Simulation summary

LuPS4 [P2_1/c] by r2SCAN+rVV10 → convex hull distance ΔE_hull 0.0 meV atom⁻¹, cohesive energy of the solid 4.58 eV per atom, density ρ 4.04 g cm⁻³
chalcopyrite CuGaSe2 [I-42d], (101) surface, ending in Cu over Se and Cu, from the bulk band edges by HSE06 → valence band maximum below the vacuum level 5.54 eV
LaMg2NbN4 [Pmn21], Co on Mg's site by r2SCAN with HSE06 band edges → (2+/+) CTL above the VBM 0.67 eV, (2+/+) CTL below the CBM 2.83 eV, (+/0) CTL above the VBM 1.27 eV, donor ionization energy (+/0) 2.23 eV, acceptor ionization energy (0/−) 2.63 eV, (0/−) CTL below the CBM 0.87 eV
HfZrO4 [Pc], (Mg_Hf + La_Hf) complex, alloy with ordered site occupancy by HSE06 (remark: shallow levels aren't counted) → lowest stable charge state q_min -3 e